Calculations on La₃Ga₂ intermetallic (space group I4/mmm, tetragonal) with MACE-MPA-0 (machine-learned potential) (remark: doubtful: it relaxed to a cell whose proportions differ from the given one's by over 8%) yield an energy of formation of -0.46 eV/atom.
With mBEEF, we obtain for Sr₂Mg₂SiGe (space group P4mm, tetragonal) an energy of formation of -0.51 eV/atom.
With SOGGA, we obtain for KLu2FeSe6 (space group R-3) (remark: doubtful: it includes the strain energy of another functional's geometry) an energy of formation of -0.87 eV/atom.
Calculations on Pt2Cu2AsPS4 (space group Cm) with r2SCAN meta-GGA yield an energy of formation of -0.53 eV/atom.
Calculations on Cu₂Ag intermetallic (space group Cmcm, orthorhombic) with DFT (PBEsol) yield an energy of formation of 0.09 eV/atom.
Calculations on YTlPbI6 (space group P312) with PET-OMat-S (machine-learned potential) yield an energy of formation of -1.15 eV/atom.
Calculations on NaBaAs (sodium barium arsenide) (space group F4̄3m, cubic) with MS2 yield an energy of formation of -0.88 eV/atom.
With HSE06 hybrid DFT, we obtain for SrLaNi₂Sb₂ (strontium lanthanum nickel antimonide) (space group P3̄m1, trigonal) an energy of formation of -0.90 eV/atom.
Calculations on Cs2RbNi3H9 (space group R-3m) with MACE-MPA-0 (machine-learned potential) yield an energy of formation of -0.13 eV/atom.
With optB88-vdW, we obtain for Ga2Se3 (space group Cm) (remark: doubtful: it includes the strain energy of another functional's geometry) an energy of formation of -0.55 eV/atom. Measurements on Ga2Se3 (phase not stated) find a formation enthalpy of -406 kJ/mol (298 K, emf cell).
With DFT (PBEsol), we obtain for Hf₂SnBiSb₂ (hafnium tin bismuth antimonide) (space group Cm, monoclinic) an energy of formation of -0.33 eV/atom.
With MACE-MPA-0 (machine-learned potential), we obtain for ScNbP2 (space group R-3m) an energy of formation of -1.10 eV/atom.
Calculations on TaIr3 (space group P63/mmc) with r2SCAN meta-GGA yield an energy of formation of -0.73 eV/atom.
With rev-vdW-DF2, we obtain for Ga₄AlAs₂N₃ (space group P1, triclinic) (remark: doubtful: it includes the strain energy of another functional's geometry) an energy of formation of -0.42 eV/atom.
With PET-OMAD-S (machine-learned potential), we obtain for TiN (space group F-43m) an energy of formation of -1.58 eV/atom. Measurements on TiN (face-centred cubic, Fm-3m) find a formation enthalpy of -80.5 kcal/mol.
Calculations on PbHOBr (space group P63mc) with SevenNet-l3i5 (machine-learned potential) yield an energy of formation of -1.07 eV/atom.